8 Cl atoms/nm² at the interface between CsCl-type RhAl(110) and CsCl-type RhAl(110), from bottom to top, no twist between close-packed directions / GGA-PBEsol (remark: the same calculation in r2SCAN missed its lab check; an idealized interface) / work of separation at the weakest cut: 0.32 J/m2
[Ga(NO2)(H2O)5]²⁺(aq), octahedral, singlet, ligand bound by 1 O; ligand, in any protonation state: nitrite / B3LYP-D4/C-PCM with no outer waters / maximum harmonic frequency ω_max: 3785 cm⁻¹
the 180° domain wall on (10-10) in wurtzite GaN, the zigzag inversion boundary IDB*, at +5% biaxial strain across the polar axis / GGA-PBEsol (remark: not checked against measurements) / domain wall formation energy (DWE): 232.9 mJ/m² / domain-wall sideways-motion barrier per unit area (entire wall advancing one step): 371.0 mJ/m² / change in polarization across the domain wall: 234.3 μC/cm²
cubic rocksalt (B1) Ga0.75Sc0.25N with 8.33% lutetium substitution on the cation sublattice, σ = 0, single SQS configuration, Ga32Sc12Lu4N48 / HSE06 on r2SCAN+rVV10 geometries (remark: the same calculation in r2SCAN+rVV10 missed its lab check) / ΔE vs. wurtzite (B4): 445.0 meV per formula unit